Calculated properties

clean (100)-oriented TiN surface, tricarbonyl(trimethylenemethane)ruthenium adsorbed on a full inhibitor layer of pentanenitrile (bound by BuCN → C5H8N* + ½ H2; 2.8 per nm²), 1.78 nm² cell, gas at 10 Pa / transition-state theory on r²SCAN+rVV10 (remark: not checked against measurements; its electronic state is in doubt; with estimated vibrations) / log10 θ_mol,eq (fractional, non-reactive) at 250 °C: -6.6
bare W(110), reaction [C4H9S]* + AlCl3 → Cl* + [C4H9S]AlCl2* at a full inhibitor layer of butanethiol (bound by BuSH → C4H9S* + ½ H2; 6.1 per nm²), 1.48 nm² cell, gas at 10 Pa / transition-state theory on rev-vdW-DF2//r²SCAN+rVV10 (remark: not checked against measurements; from a constrained structure, not a true saddle; other bonds change too; the top may be a constrained point on the way into the layer; with estimated vibrations) / log10 of the site-normalised net rate (s⁻¹) at 150 °C, parallel reactions not considered: -31.5 / log10 of the site-normalised net rate (s⁻¹) at 250 °C, parallel reactions not considered: -25.3 / log10 of the site-normalised net rate (s⁻¹) at 350 °C, parallel reactions not considered: -21.1
amorphous HfO₂ with 6.7 OH/nm², reaction Hf(NMe2)4 → HfC8H24N4(H)* (in which the surface's O-H bond parts, with what it took from the surface in brackets; Hf(NMe2)4 = tetrakis(dimethylamido)hafnium) at a full inhibitor layer of (3-aminopropyl)triethoxysilane (bound by APTES + H* → SiC7H18NO2* + C2H6O; 1.7 per nm²), less one molecule per cell,, 1.19 nm² cell / r²SCAN+rVV10 (remark: not checked against measurements; one patch of a glass that a learned potential made; the reference layer relaxed to a lower form) / reaction energy to the adsorbed products, relative to the separated reactants: -2.28 eV
methylated amorphous SiO2 (a model of SiOCH), with 2.8 Si-CH3 and 1.4 OH per nm², reaction [C7H17NO2Si]H* + Ru(EtCp)2 → [C7H17NO2Si]Ru(EtCp)* + EtCpH (Ru(EtCp)2 = bis(ethylcyclopentadienyl)ruthenium) at a full inhibitor layer of (3-aminopropyl)triethoxysilane (bound by APTES + H* → SiC7H18NO2* + C2H6O; 0.7 per nm²), 1.45 nm² cell, gas at 10 Pa / transition-state theory on rev-vdW-DF2//r²SCAN+rVV10 (remark: not checked against measurements; one patch of a glass that a learned potential made; the separated products may be too high; the slab may have a lower form; with estimated vibrations) / Arrhenius activation energy for desorption of the gaseous product at 250 °C: 0.88 eV / log10(k_des/s⁻¹) of the gaseous product at 250 °C: 10.7
clean copper (100) surface, reaction [C6H6N]* + Ru(EtCp)2 → EtCp* + [C6H6N]Ru(EtCp) (Ru(EtCp)2 = bis(ethylcyclopentadienyl)ruthenium) at a full inhibitor layer of aniline (bound by aniline → C6H6N* + ½ H2; 3.9 per nm²), 1.01 nm² cell / optB88-vdW//r²SCAN+rVV10 (remark: not checked against measurements; a higher saddle may lie on the way; a surface atom is drawn up, over an unknown barrier; an inhibitor lifts off the surface, over an unknown barrier; crowded by its periodic images; from a constrained structure, not a true saddle; the true top may be higher) / activation energy from the adsorbed state: 4.00 eV
clean ruthenium (0001) surface, TaCl5 adsorbed on a full inhibitor layer of (dimethylamino)trimethylsilane (bound by SiMe3(NMe2) → SiC5H14N* + ½ H2; 1.9 per nm²), less one molecule per cell,, 1.57 nm² cell / transition-state theory on optB88-vdW//r²SCAN+rVV10 (remark: not checked against measurements; with estimated vibrations) / Arrhenius activation energy of molecular desorption at 400 °C: 3.59 eV / log10 of the rate constant for non-dissociative desorption in s⁻¹ at 250 °C: -16.6 / log10 of the rate constant for non-dissociative desorption in s⁻¹ at 400 °C: -8.8 / log10 of the rate constant for non-dissociative desorption in s⁻¹ at 550 °C: -4.0